DFT results

GGA-PBEsol predicts that an uncharged 180° domain wall in an NbOI2-type monolayer of NbOI2 (at +2% strain along the metal-oxygen chain axis with the other axis held, started between two pairs of chains, two walls per 2 cells) (remark: not checked against measurements; the wall may be at a saddle, and functionals differ widely) has a domain-wall energy per unit length (negative when stripes are favoured) of 0.07 meV/Å and a maximum polar displacement between domain walls normalized to the single-domain value of 0.99.

r2SCAN+rVV10 predicts that an uncharged 180° domain wall in an NbOI2-type monolayer of NbOCl2 (started between two pairs of chains, two walls per 4 cells) (remark: not checked against measurements; the wall may be at a saddle, and functionals differ widely) has a domain-wall energy per unit length (negative when stripes are favoured) of 0.09 meV/Å, a wall width (from the steepest gradient between rows) of 3.8 Å and a maximum polar displacement between domain walls normalized to the single-domain value of 1.

DFT-LDA gives an uncharged 180° domain wall in a CuInP2S6-type monolayer of CuInP2Se6 (at +4% biaxial strain, started between two rows of mobile ions, two walls per 4 cells) (remark: not checked against measurements; the wall may be at a saddle, and functionals differ widely) a domain-wall energy per unit length (negative when stripes are favoured) of -9.04 meV/Å, a wall width (from the steepest gradient between rows) of 5.7 Å and a maximum polar displacement between domain walls normalized to the single-domain value of 1.03.

GGA-PBEsol gives an uncharged 180° domain wall in an NbOI2-type monolayer of NbOBr2 (at +2% strain along the metal-oxygen chain axis with the other axis held, started between two pairs of chains, two walls per 4 cells) (remark: not checked against measurements; the wall may be at a saddle, and functionals differ widely) a domain-wall energy per unit length (negative when stripes are favoured) of 0.63 meV/Å, a wall width (from the steepest gradient between rows) of 4.0 Å and a maximum polar displacement between domain walls normalized to the single-domain value of 1.

r2SCAN+rVV10 gives an uncharged 180° domain wall in an SnS-type monolayer of SnS (at -2% strain along the armchair axis with the other axis held, started on a row with an upper metal, two walls per 10 cells) (remark: not checked against measurements; the wall may be at a saddle, and functionals differ widely) a domain-wall energy per unit length (negative when stripes are favoured) of 45.00 meV/Å, a wall width (from the steepest gradient between rows) of 6.9 Å and a maximum polar displacement between domain walls normalized to the single-domain value of 0.99.